First-principles data

At the PBEsol ΔSCF on r2SCAN+rVV10 geometries level, a C atom (in C8H25N4Zr; bonded to 3 H and N; one of 8 alike) of reacted Zr(NMe2)4 (turned into C8H25N4Zr (with H from the slab, on O)) on amorphous Al2O3 with 7.2 OH groups/nm² (coverage 0.45 per nm²) (remark: not checked against measurements; one small patch, and a learned potential made the glass; the surface is metastable, as it has a lower form; other products may be lower) shows a shift in C 1s binding energy from C bonded to 3 H and N in gas-phase Zr(NMe2)4 (mean over 8 atoms) of -0.55 eV.
According to r2SCAN ΔSCF on r2SCAN+rVV10 geometries, a C atom (bonded to 2 H, O and C) of intact adsorbed EtOH on hydroxylated monoclinic HfO2(-111), with 2.3 terminal OH, 2.3 bridging OH and 2.3 H2O per nm² (coverage 0.76 per nm²) (remark: not checked against measurements) has a C 1s core-electron binding-energy shift referenced to the C with 2 H, O and C neighbours in gas-phase EtOH of -0.38 eV, an initial-state part of the C 1s shift (relative to C bonded to 2 H, O and C in gaseous EtOH) of 0.93 eV and a final-state (screening) part of the C 1s shift (relative to C bonded to 2 H, O and C in gaseous EtOH) of -1.31 eV.